Simulation summary

| formula | space group | case | theory | remark | result |
|---|---|---|---|---|---|
| InTeS2 | R-3m | (10-10) surface, 4.4 Å film | DFT (PBEsol) | doubtful: the reference from which the result counts may be unsound | E_surf 0.45 J m-2 |
| ordered Mg0.5Cd0.5S0.75Te0.25 | P3m1 | - | DFT-LDA | - | computed minimum vertical band gap 0.194 eV |
| Cr1 Nb4 Si3 | I4/mcm | (101) facet, 10.9 Å film | WC | - | DOS within ~0.2 eV of E_F 0.694 states/eV per atom |
| alpha-PbO2-type germanium dioxide | - | vanadium-for-Ge substitution, 1 in 8 | DFT (PBEsol) | - | net spin magnetisation per cell 1 μ_B; maximum local spin moment 0.802 μ_B |
| Bi2 Rh1 Y1 | C2/m | - | DFT (PBEsol) | - | atomic volume 24.0 A^3/atom |
| Co1 Ni4 Si10 | I4/m | (100) facet, 8.5 Å film | DFT (PBEsol) | - | work function φ 4.83 eV |
| Al1 Mn2 Zn1 | P4/mmm | - | r2SCAN meta-GGA | - | DOS within ~0.4 eV of E_F 0.549 states/eV per atom; spin polarization near the Fermi level -41.26 %; Hill shear modulus 66.32 GPa; VRH-averaged elastic modulus E 161.8 GPa; elastic stiffness coefficient c11 175.2 GPa; elastic stiffness coefficient c12 55.45 GPa |
| ordered In0.75Ga0.25P0.5Sb0.5 | R3m | (11-20) facet, 6.5 Å film | DFT-LDA | - | E_vac − E_CBM 4.71 eV |
| C2 Fe1 Mn5 | Pmn21 | - | MACE-MPA-0 (machine-learned potential) | - | atomic volume 9.1 A^3/atom |
| Hf2ZrSnS8 | C2/m | - | BEEF-vdW | - | harmonic average of the effective mass of holes over crystal directions 0.851 mₑ |
| C1 In1 Zr3 | Pm-3m | - | HSE06 hybrid DFT | - | DOS within ~0.4 eV of E_F 0.402 states/eV per atom |
| Ba1 Cd1 O1 S1 | - | slab model of the (11-20) surface, about 8 Å thick (on the ordered crystal's own axes), with Sr for the outermost Ba | DFT (PBEsol) | - | ionization potential (IP) 4.99 eV |
| ordered Hf0.5Ti0.5C | - | slab model of the (100) surface, about 10 Å thick ({110} on the underlying cubic axes), with Mo for the outermost Ti | DFT (PBEsol) | - | work function φ 4.10 eV |
| MnSb2 (manganese diantimonide) | Pa-3 | (001) facet, 6.5 Å film | r2SCAN meta-GGA | - | DOS within ~0.2 eV of E_F 0.494 states/eV per atom; spin polarization near the Fermi level 31.04 %; maximum local spin moment 3.883 μ_B |
| BiAlTe3 | P21/m | - | DFT (PBEsol) | - | atomic volume 36.2 A^3/atom |
| Ba4Si3Ge9 | Cm | - | HSE12s | - | DOS within ~0.4 eV of E_F 0.331 states/eV per atom |